DFT results

When gaseous BiHCl2 is calculated with PBE0-D3(BJ), the Bi-H distance (centre to ligand) is 1.797 Å, the Bi-Cl distance (centre to ligand) is 2.434 Å, the intrinsic atomic orbital charge on the central Bi is 0.90 e and the Bader charge on the central Bi is 1.35 e. When a silicon–carbon divacancy (V_Si–V_C) in 4H-silicon carbide (P6₃mc) (4H polytype, charge -2, on the Si site with 4 C at 1.88 to 1.89 Å and the C site with 4 Si at 1.88 to 1.90 Å, atom: C with 3 Si at 1.77 to 1.79 Å, 2.1 Å from the defect) is calculated with HSE06 ΔSCF on r2SCAN geometries (remark: such values missed their lab check), the core-level C 1s binding-energy shift (relative to the same site in the perfect crystal) is -2.68 eV and the core-level C 1s binding-energy shift (relative to the mean over C's sites in the perfect crystal) is -2.70 eV. We ran LAK ΔSCF on r2SCAN geometries on a Ga atom (with a share of the trapped electrons; neighbours O at 1.90, 1.90 and 1.93 Å; nearest metal Ga at 2.44 Å; 1.62 Å from the defect) at an O vacancy (charge 0; the missing O was bonded to 2 Ga and 1 Zn; nearest metals Ga at 1.5 Å, Ga at 1.6 Å, Zn at 1.9 Å, Zn at 3.1 Å and Ga at 3.7 Å) in amorphous InGaZnO4 of low density (5.24 g/cm³) (remark: not checked against measurements; a learned potential made the glass) and found that its core-level Ga 2p binding-energy shift (relative to its element's mean in the defect-free film) is 0.11 eV. When gadolinium-doped wurtzite AlN (33.3% of cation sites) ((0001) film, εxx = εyy = -1%, single SQS cell (Al₃₂Gd₁₆N₄₈)) is calculated with PBEsol (remark: not checked against measurements), the longitudinal sound speed along c at open circuit is 6.78 km/s. We ran HSE06 on a vacancy of Ga next to interstitial H in wurtzite GaN (P63mc) (charge 0, spin 1, about Cs symmetry, nucleus: Ga with 4 N at 1.89 to 1.98 Å, 4.7 Å from the atom with the most spin) (remark: the isotropic part lacks core polarization) and found that its principal ⁶⁹Ga hyperfine value (smallest in size) is -7.33 MHz, its principal ⁶⁹Ga hyperfine value (middle in size) is -9.67 MHz and its principal ⁶⁹Ga hyperfine value (largest in size) is -9.92 MHz. When interstitial H in zinc-blende SiGe (F-43m) (an ordered alloy, charge 0, spin 1/2, about C3v symmetry, nucleus: H with 1 Si at 1.58 Å, part of the defect, 4.33 Å from the atom with the most spin) is calculated with DD-PBE0 on HSE06 geometries (remark: this charge is never the stable one; probably depends on the cell's size; sensitive to the k-mesh; rough, as it's sensitive to the k-mesh), the isotropic ¹H hyperfine coupling a is 49.7 MHz and the axial ¹H hyperfine coupling b (A∥ = a + 2b) is 0.01 MHz. When the gas-phase dissociative ionization e⁻ + GaMe2(OtBu) → GaMe(OtBu)⁺ + CH3 + 2 e⁻ is calculated with r2SCAN-D4//ωB97X-D3(BJ) (remark: not checked against measurements), the thermochemical threshold energy at 0 K is 9.21 eV. When the reaction C6H5* + H2 → C6H6 + H* at a full inhibitor layer of benzenethiol (bound by PhSH → C6H5* + S* + ½ H2; 2.0 per nm²) on clean molybdenum (110) surface (1.54 nm² periodic slab model) is calculated with r2SCAN+rVV10 (remark: this method missed its lab check on layers' densities and losses; a lower path may exist; the saddle may be that of another motion), the activation barrier (from the adsorbed state) is 0.22 eV, the transition-state energy (relative to the separated reactants) is 0.14 eV and the largest barrier from a minimum on the path itself is 0.77 eV. We ran r2SCAN+rVV10//rev-vdW-DF2 on O-precovered Ru(0001) (11.8 O per nm²) with adsorbed Ru(CH₂CHCHCH₂) (periodic surface cell of 1.02 square nanometres) (remark: the same calculation in rev-vdW-DF2 missed its lab check on clean surfaces) and found that its formation energy (against Ru(s), CH4(g) and H2(g)) is 4.87 eV and its change in adsorption energy from the clean surface (positive if weaker) is 0.87 eV. We ran r2SCAN on an O atom (bonded to 4 Zn; 2.90 Å from the defect) at an O vacancy holding one H (charge +1; as H on metal; the missing O was bonded to 1 In, 1 Ga and 2 Zn; nearest metals Zn at 2.0 Å, Zn at 2.0 Å, In at 2.2 Å, Ga at 2.5 Å and Zn at 3.4 Å) in amorphous mixed oxide of indium, gallium and zinc in the atomic proportions 1:1:2 (remark: not checked against measurements; a learned potential made the glass; without the cell's charged background, about 0.2 eV higher per unit of positive charge; with the core hole its sign may differ) and found that its initial-state O 1s binding-energy shift (relative to its element's mean in the defect-free film) is -0.27 eV and its initial-state O 1s binding-energy shift (relative to the same atom without the defect) is 0.11 eV. When CCHCCHCO on Ir(111) is calculated with RPBE//rev-vdW-DF2 (remark: the same calculation in rev-vdW-DF2 missed its lab check), the formation energy (against CH4(g), H2O(g) and H2(g)) is 7.36 eV. We ran harmonic transition-state theory on r2SCAN+rVV10//rev-vdW-DF2 on the splitting of an adsorbed O₂ molecule into 2 O adatoms on O-precovered Rh(111), initial O coverage 11.9 nm⁻² (periodic surface cell of 1.01 square nanometres) (remark: the same calculation in rev-vdW-DF2 missed its lab check on clean surfaces' barriers; the slab's lower magnetic state isn't used) and found that its log10 of the forward rate constant in s⁻¹ (200 °C) is 7.9, its log10 of the forward rate constant in s⁻¹ (300 °C) is 8.8, its log10 of the forward rate constant in s⁻¹ (400 °C) is 9.4 and its log10 of the backward rate constant in s⁻¹ (300 °C, per site at unit coverages) is -6.4. When a shorted MIM capacitor with a wurtzite Al₀.₇₅Sc₀.₂₅N(0001) dielectric and Mo(110) electrodes (8 cation planes thick, ordered alloy with zigzag chains of the rarer cation, bcc Mo strained to fit the film, abrupt single-domain model, at the interface that the polarization points away from) is calculated with r2SCAN+rVV10 (remark: not checked against measurements; the electrode is strained by up to 6.3%), the areal density of contacts from the film's Sc to the electrode's Mo is 12.5 per nm², the shortest length of contacts from the film's Sc to the electrode's Mo is 2.86 Å and the mean length of contacts from the film's Sc to the electrode's Mo is 3.33 Å. We ran r2SCAN+rVV10 on a free-standing (111) film of 5 cation layers cut from polar orthorhombic (Pca21) Hf0.5Zr0.5O2 (polar axis c, Hf and Zr in alternate planes, in-plane lattice relaxed, with areas as cut, bare) (remark: not checked against measurements) and found that its mean bond length of O bound to 2 cations (at the polarization's negative face) is 1.99 Å, its mean Bader charge of O bound to 2 cations (at the polarization's negative face) is -1.25 e, its mean bond length of O bound to 3 cations (at the polarization's negative face) is 2.13 Å, its mean Bader charge of O bound to 3 cations (at the polarization's negative face) is -1.33 e, its mean bond length of O bound to 4 cations (at the polarization's negative face) is 2.19 Å and its mean Bader charge of O bound to 4 cations (at the polarization's negative face) is -1.34 e. We ran PBEsol on r2SCAN geometries on the I3 (T2) stacking fault on (0001) in boron nitride (BN) (P6₃mc) and found that its step in an electron's potential energy across the fault (going towards the cation face) is -0.091 eV. When the H-F pair (Hᵢ–F_O) in monoclinic hafnia (charge -1, spin 1/2, on the O site with 3 Hf at a mean 2.08 Å, about C1 symmetry, nucleus: F with 1 H at 2.14 Å and 3 Hf at 2.18 to 2.27 Å, part of the defect, 2.19 Å from the atom with the most spin) is calculated with HSE06 (remark: this charge is never the stable one), the net spin on the atom (in its Voronoi cell) is 0.007 electrons and the net p spin on the atom (in its PAW sphere) is 0.001 electrons. When the gas-phase electron-impact dissociative ionization LaCl₂(NCO) + e⁻ → Cl⁺ + LaCl(NCO) + 2e⁻ is calculated with r2SCAN-D4//ωB97X-D3(BJ) (remark: not checked against measurements), the thermochemical threshold energy at 0 K is 18.30 eV. When a free-standing 1.35 nm diameter [100] nanowire of Cu (Fm-3m) (45 atoms per repeat) is calculated with RPBE on rescaled r2SCAN geometries (remark: this method missed its lab check on elements' work functions), the work function is 4.17 eV. When the reaction CH₃CHCCCH₂* → CH₃CCCCH₂* + H* on Ru/Si-terminated CsCl-type RuSi(110) is calculated with harmonic transition-state theory on optB88-vdW//rev-vdW-DF2 (remark: the same calculation in rev-vdW-DF2 missed its lab check on barriers), the log10 of the forward rate constant in s⁻¹ (200 °C) is 1.8, the log10 of the forward rate constant in s⁻¹ (300 °C) is 3.8, the log10 of the forward rate constant in s⁻¹ (400 °C) is 5.2, the log10 of the backward rate constant in s⁻¹ (300 °C, per site at unit coverages) is 10.7 and the log10 of the reaction probability per collision from the gas (300 °C) is 0.0. We ran r2SCAN on non-polar orthorhombic (Pbcn) HfO2 with Ce on 12.5% of the cation sites, with the dopants filling adjacent cation planes in turn, normal to the polar phase's a axis (unstrained Hf₂₈Ce₄O₆₄ supercell) (remark: not checked against measurements) and found that its computed band gap (counting any defect levels) is 2.50 eV. We ran rev-vdW-DF2 on the elementary step P(CH₃)₂* → PCH₃* + CH₃* on θ-CuAl₂(001) with Al termination (remark: not checked against measurements) and found that its reaction energy (each species adsorbed separately) is -0.41 eV. When the reaction O-H* + Hf(NMe2)4 → O-Hf(NMe2)3* + HNMe2 (Hf(NMe2)4 = tetrakis(dimethylamido)hafnium) at a full inhibitor layer of aniline (bound by aniline + OH* → C6H6N* + H2O; 2.3 per nm²), less one molecule per cell, on hydroxylated monoclinic ZrO2(-111), with 4.5 bridging OH per nm² (1.33 nm² cell, gas at 10 Pa) is calculated with transition-state theory on rev-vdW-DF2//r2SCAN+rVV10 (remark: not checked against measurements; other bonds change too; with estimated vibrations), the log10 of the net rate per site in s⁻¹, ignoring competing reactions (150 °C) is 4.1, the log10 of the net rate per site in s⁻¹, ignoring competing reactions (250 °C) is 4.1 and the log10 of the net rate per site in s⁻¹, ignoring competing reactions (350 °C) is 3.4. When an isolated system of one neutral palladium atom and one neutral xenon atom (state: lowest found, energy reference: free atoms) is calculated with scalar-relativistic r2SCAN (remark: not checked against measurements), the interaction energy (0.35 Å apart) is 9181.7 eV, the interaction energy (0.4 Å apart) is 6371.5 eV, the interaction energy (0.45 Å apart) is 4618.1 eV, the interaction energy (0.5 Å apart) is 3430.8 eV, the interaction energy (0.6 Å apart) is 1946.7 eV and the interaction energy (0.7 Å apart) is 1129.1 eV. We ran ωB97M(2)//PBE0-D3(BJ) on the gas-phase reaction ZnMe(O2CH) → ZnMe + O2CH (remark: not checked against measurements) and found that its bond dissociation enthalpy at 298 K is 454.7 kJ/mol.